DFT results

r2SCAN+rVV10 gives Au4Sn5 (R3m) an integrated solar absorptance A_sol of an optically flat surface of 19 %, a localised surface plasmon Q factor (−ε1/ε2) for 633 nm light of 1.15, a 633 nm reflectivity of 80 %, a daylight transmittance at a film thickness of 10 nm of 16 %, a reflectance contrast between polarisations at 633 nm of 2 points and a mean imaginary relative permittivity ε″ due to interband transitions in the 800–2500 nm range of 61.8. r2SCAN predicts that BaGe4Li12 (Im-3) has a volume of 26.0 Å³/atom. HSE06+D3 predicts that ZnSb2F8 (C2/m) has an E_form of -2.36 eV per atom. r2SCAN predicts that half-Heusler FeTeTi (temperature: 300) has a largest eigenvalue of κ_lat (r2SCAN, phonon BTE, T = 300 K) of 25.22 W/m-K, an isotropic average of the lattice thermal conductivity tensor at 300 K without isotopic disorder (phonon Boltzmann equation, r2SCAN meta-GGA) of 26.84 W/m-K, a Γ_4ph/Γ_total of heat-carrying phonons at 300 K (r2SCAN, BTE) of 3 %, a κ-weighted median phonon MFP (r2SCAN, BTE, 300 K) of 69.8 nm, a κ_lat along the a axis at 300 K from the phonon Boltzmann equation in r2SCAN of 25.22 W/m-K and a lattice thermal cond. κ_latt ∥ b (T = 300 K, r2SCAN, Boltzmann eq.) of 25.22 W/m-K.